First-principles data

According to HSE06 hybrid DFT, monoclinic Ge6Se7Sn2Te [Pm, #6] (remark: doubtful: the gap is so narrow that the bands may be crossed or inverted) has a computed smallest direct gap of 0.161 eV. At the HSE06 hybrid DFT level, hexagonal N8Sn3Ti3 [P-6, #174] shows a computed smallest direct gap of 2.732 eV. According to MACE-MPA-0 (machine-learned potential), tetragonal Fe2Ni9Pt [P4/mmm, #123] has a volume of 11.5 Å³/atom. At the DFT (PBEsol) level, trigonal C2GeSi [P3m1, #156] (+2% biaxial strain in the (0001) plane) shows a strain normal to the (0001) plane of -0.415 %. According to DFT-LDA, orthorhombic HfO8Zr3 [Amm2, #38] has a mean electron effective mass of 0.74 m_e. At the DFT (PBEsol) level, Sr2HfZrO6 [Pmma] shows a computed band gap of 3.75 eV. At the PBE+D3 level, orthorhombic Al2InP3 [Pmm2, #25] shows a computed smallest direct gap of 1.596 eV. At the optB88-vdW level, SrAlSiH [P3m1] shows a formation energy of -0.54 eV/atom. As measured, Na3PO4 (P-421c) has a formation enthalpy of -460 kcal/mol (298 K). At the DFT (PBE) level, Na3PO4 [I-42m] shows a formation energy of -2.15 eV/atom. Measurements on AlN (P63mc) find a static permittivity of 8.8 (298 K). At the PBE+D3(BJ)-ATM level, w-AlN shows a static dielectric constant of 8.6. According to DFT (PBE), InGa2PAs2 [Imm2] (-3% biaxial strain in the (001) plane, other dimensions held) has a mean electron effective mass of 0.06 m_e. At the PBE+D3(BJ) level, hexagonal Ga2SSe [P-6m2, #187] (-0.5% biaxial strain in the (0001) plane) shows a strain normal to the (0001) plane of 0.289 %. At the PBE+D3 level, zincblende InSb (-0.5% uniaxial strain along [111]) shows an energy relative to the unstrained cell of 0.150 meV/atom and a uniaxial stress, positive in tension of -0.294 GPa. At the MACE-MPA-0 (machine-learned potential) level, rhombohedral AlAsGaSb [R3m, #160] shows a volume of 26.4 Å³/atom. At the DFT (PBEsol) level, a two-dimensional crystal of S2Ta shows a work function of 5.09 eV. As measured, O3SrTi (cubic perovskite, Pm-3m) at ambient pressure has a smallest direct gap of 3.75 eV (Γ-Γ). At the GW (G0W0@PBE) level, cubic O3SrTi [Pm-3m, #221] (at 3 GPa) shows a computed smallest direct gap of 3.703 eV. At the DFT (PBE) level, cubic Sb2Te3Y4 [P-43m, #215] (at 2 GPa) shows a computed band gap of 0.00 eV. According to DFT (PBEsol), rhombohedral C2NbZr [R-3m, #166] has a density of 7.326 g/cm³, a mean distance to the nearest neighbour of 2.259 Å, a lattice constant a of 3.214 Å, a lattice constant c of 15.82 Å and a mean distance from the Nb site to its 6 nearest neighbours of 2.240 Å. At the r2SCAN meta-GGA level, rock-salt TiC [Fm-3m] shows a density of states within about 0.2 eV of the Fermi level of 0.128 states/eV per atom. At the DFT (PBE) level, monoclinic GeO4Si [P21, #4] (at 6 GPa) shows a hole mass (harmonic mean over directions) of 1.861 m_e. According to HSE06 hybrid DFT, tetragonal Cl3Cs2I3Pb2 [P-4m2, #115] has a computed band gap of 2.60 eV. At the r2SCAN meta-GGA level, layered perovskite O4Sr2V (remark: doubtful: it includes the strain energy of another functional's geometry) shows a formation energy of -3.04 eV/atom. According to DFT-LDA, trigonal C3Ge3Si5Ta [P3m1, #156] (remark: doubtful: it includes the strain energy of another functional's geometry) has a formation energy of 0.35 eV/atom. According to GFN1-xTB (tight binding), monoclinic MoNbS6W [Cm, #8] (+2% biaxial strain in the (100) plane, other dimensions held) has a density of states within about 0.2 eV of the Fermi level of 0.663 states/eV per atom.